| crystal | space group | system | method | remark | result | lab value |
|---|---|---|---|---|---|---|
| zirconium disilicide | Cmcm | (021) surface plane, outer planes as cut: Si/Si/Zr/Zr at depths of 0.0/0.4/1.0/1.3 Å, axes: 3.7 × 14.8 × 3.7 Å | r2SCAN+rVV10//rev-vdW-DF2 | not checked against measurements | surface energy per unit area 1.68 J/m² | - |
| a free-standing (100) film of 8 cation layers cut from polar orthorhombic (Pca21) ZrO2 | - | polar axis c, with 2 × (O replaced by 2 F) on each face per 26 Å² cell | one-shot HSE06 on r2SCAN+rVV10 orbitals and geometries | not checked against measurements | surface energy per unit area (mean of both faces, relative to the crystal and free HF and H2O at 0 K) -1.10 J/m²; E − E_ref (ref.: bulk monoclinic P21/c with isolated HF and H2O at 0 K) -158.8 meV per cation; ΔE_bulk of the parent phase relative to the m-phase (P21/c) 62.4 meV per cation; substitution energy per O replaced with 2 F, relative to the clean slab, with HF as reactant and H2O as by-product (negative if exothermic) -1.992 eV; shift in bulk-based ionization potential from the bare-slab value (averaged over both surfaces) 1.59 eV | - |
| free-standing HfO2 slab (parent phase: monoclinic P21/c, orientation: (111), cation layers: 8) | - | in-plane lattice relaxed, with areas as cut, bare | one-shot HSE06 on r2SCAN+rVV10 orbitals and geometries | not checked against measurements | surface energy per unit area (mean of both faces) 1.31 J/m²; energy with respect to the bulk monoclinic (P21/c) phase 249.1 meV per cation | - |
| tungsten disilicide | I4/mmm | (211) surface plane, outer planes as cut: Si/W/Si/Si at depths of 0.0/0.5/1.0/1.4 Å, axes: 3.2 × 3.2 × 7.9 Å | r2SCAN+rVV10//rev-vdW-DF2 | not checked against measurements | surface energy per unit area 2.76 J/m² | - |
| free-standing rock-salt (Fm-3m) GaN(100) slab with 4 cation layers | - | bare | one-shot HSE06 on r2SCAN+rVV10 orbitals and geometries | not checked against measurements | surface energy per unit area (mean of both faces) 1.02 J/m²; E_rel (ref. bulk WZ, P63mc) 1255.9 meV per cation; energy of the crystal that it was cut from relative to the bulk wurtzite (P63mc) phase 971.7 meV per cation | - |
| free-standing Hf0.5Zr0.5O2 slab (parent phase: monoclinic P21/c, orientation: (100), cation layers: 6) | - | Hf and Zr in alternate planes, with 1 HF taken up on each face per 27 Å² cell | HSE06 on r2SCAN+rVV10 geometries | not checked against measurements | surface energy per unit area (mean of both faces, relative to the crystal and free HF at 0 K) 0.43 J/m²; relative energy (references: bulk monoclinic P21/c and free HF, 0 K) 122.7 meV per cation; adsorption energy per HF relative to the bare film (negative if favorable) -2.200 eV | - |
| RhSi | Pnma | (110) surface, outer planes as cut: Rh2/Si/Si/Rh2 at depths of 0.0/0.5/0.9/1.4 Å, axes: 5.6 × 3.1 × 6.4 Å | rev-vdW-DF2 | not checked against measurements | surface energy per unit area (at mid-range chemical potentials) 2.34 J/m²; surface energy per unit area (Si-poor limit) 2.14 J/m²; surface energy per unit area (Si-rich limit) 2.54 J/m² | - |
| a free-standing (110) film of 16 cation layers cut from rock salt (Fm-3m) ZnO | - | bare | one-shot HSE06 on r2SCAN+rVV10 orbitals and geometries | not checked against measurements | surface energy per unit area (mean of both faces) 1.63 J/m²; E_rel (ref. bulk WZ, P63mc) 419.9 meV per cation; energy of the crystal that it was cut from relative to the bulk wurtzite (P63mc) phase 256.7 meV per cation | - |
| free-standing SnO2(110) thin film (rutile, P42/mnm, 4 cation layers) | - | 2×1 cell, with 1 NH3 taken up on each face per 43 Å² cell | LDA on r2SCAN+rVV10 geometries | not checked against measurements | surface energy per unit area (mean of both faces, relative to the crystal and free NH3 at 0 K) 0.60 J/m²; ΔE vs. bulk rutile (P42/mnm) + free NH3 at 0 K 199.7 meV per cation; adsorption energy per NH3 relative to the bare film (negative if favorable) -2.013 eV | - |
| a free-standing (001) film of 4 cation layers cut from brookite (Pbca) TiO2 | - | indexed on a 9.2 × 5.4 × 5.1 Å cell, bare | PBEsol on r2SCAN+rVV10 geometries | not checked against measurements | surface energy per unit area (mean of both faces) 1.07 J/m²; abs. face-to-face vacuum-level offset 0.00 eV | - |
| palladium silicide | P-62m | (10-11) surface plane, outer planes as cut: Pd/Pd/Pd/Si at depths of 0.0/0.3/0.8/1.0 Å | r2SCAN+rVV10//rev-vdW-DF2 | not checked against measurements | surface energy per unit area (at mid-range chemical potentials) 1.95 J/m² | - |
| a free-standing (0001) film of 8 cation layers cut from α (corundum, R-3c) Al2O3 | - | indexed on a 4.8 × 4.8 × 13.0 Å cell, with 1 HCl taken up on each face per 20 Å² cell | r2SCAN on r2SCAN+rVV10 geometries | not checked against measurements | surface energy per unit area (mean of both faces, relative to the crystal and free HCl at 0 K) 0.33 J/m²; energy relative to bulk corundum (α phase, R-3c) and isolated HCl at 0 K 49.8 meV per cation; adsorption energy per HCl relative to the bare film (negative if favorable) -1.941 eV | - |
| WAl5 | P6322 | (10-11) surface plane, outer planes as cut: Al/Al/Al/Al at depths of 0.0/0.3/0.6/0.9 Å, number 1 by rising energy of 2 such terminations, which differ deeper down | rev-vdW-DF2 | not checked against measurements | surface energy per unit area (at mid-range chemical potentials) 1.58 J/m²; surface energy per unit area (Al-poor limit) 1.63 J/m²; surface energy per unit area (Al-rich limit) 1.52 J/m² | - |
| free-standing (01-11) film of 4 cation layers cut from hexagonal (P-3m1) La2O3 | - | indexed on a 3.9 × 3.9 × 6.1 Å cell, bare | r2SCAN on r2SCAN+rVV10 geometries | not checked against measurements | surface energy per unit area (mean of both faces) 0.75 J/m²; energy relative to the bulk hexagonal (P-3m1) phase 318.8 meV per cation; abs. face-to-face vacuum-level offset 0.00 eV | - |
| PtAl2 | Fm-3m | (100) surface, outer planes as cut: Pt/Al2/Pt/Al2 at depths of 0.0/1.5/3.0/4.4 Å | rev-vdW-DF2 | not checked against measurements | surface energy per unit area (at mid-range chemical potentials) 2.08 J/m²; surface energy per unit area (Al-poor limit) 1.91 J/m²; surface energy per unit area (Al-rich limit) 2.24 J/m² | - |
| titanium nitride | Fm-3m | (3 -1 1) facet, unreconstructed, vicinal to (100), lowest-energy edge termination in PBEsol at midway chemical potentials, whose least coordinated atom is N with 3 neighbours, with 0.5 more N atoms per period than the crystal and its terraces would have | DFT (PBEsol) | not checked against measurements | surface energy per unit area (chemical potentials midway between the pure elements' limits) 2.65 J/m² | - |
| ruthenium aluminide | Pm-3m | (5 -1 1) facet, unreconstructed, vicinal to Al-ended (100), second lowest-energy edge termination in PBEsol at midway chemical potentials, whose least coordinated atom is Al with 4 neighbours, with 1 more Al atom per period than the crystal and its terraces would have | r2SCAN+rVV10 on rescaled PBEsol geometries | not checked against measurements | surface energy per unit area (chemical potentials midway between the pure elements' limits) 2.19 J/m² | - |
| copper | Fm-3m | (557) surface plane, unreconstructed, vicinal to (111) | LDA on rescaled PBEsol geometries | not checked against measurements | surface energy per unit area 1.92 J/m² | Cu (Fm-3m): mean surface energy 1.67 J/m² (near melting point) |
| zirconium trialuminide | I4/mmm | (101) surface plane, outer planes as cut: Al/Al/Al/Zr at depths of 0.0/0.5/1.0/1.5 Å, axes: 4.0 × 4.0 × 17.3 Å | optB88-vdW//rev-vdW-DF2 | not checked against measurements | surface energy per unit area (at mid-range chemical potentials) 1.80 J/m² | - |
| Rh2Si | Pnma | (011) surface plane, outer planes as cut: Rh2/Rh2/Rh2/Si2 at depths of 0.0/0.4/1.3/1.4 Å, axes: 5.5 × 3.9 × 7.4 Å | rev-vdW-DF2 | not checked against measurements | surface energy per unit area (at mid-range chemical potentials) 2.78 J/m²; surface energy per unit area (Si-poor limit) 2.62 J/m²; surface energy per unit area (Si-rich limit) 2.95 J/m² | - |
| Ni2Al3 | P-3m1 | (0001) surface plane, outer planes as cut: Al/Al/Ni/Al at depths of 0.0/1.4/2.5/3.2 Å, axes: 4.0 × 4.0 × 4.9 Å | optB88-vdW//rev-vdW-DF2 | not checked against measurements | surface energy per unit area (at mid-range chemical potentials) 2.20 J/m² | - |
| PdAl | P213 | (210) surface plane, outer planes as cut: Pd/Al/Al/Pd at depths of 0.0/0.1/0.2/0.3 Å | r2SCAN+rVV10//rev-vdW-DF2 | not checked against measurements | surface energy per unit area 2.34 J/m² | - |
| nickel monosilicide | Pnma | (100) surface plane, outer planes as cut: Ni/Ni/Si/Si at depths of 0.0/0.1/1.0/1.7 Å, axes: 5.2 × 3.4 × 5.6 Å | rev-vdW-DF2 | not checked against measurements | surface energy per unit area (at mid-range chemical potentials) 2.78 J/m²; surface energy per unit area (Si-poor limit) 2.62 J/m²; surface energy per unit area (Si-rich limit) 2.93 J/m² | - |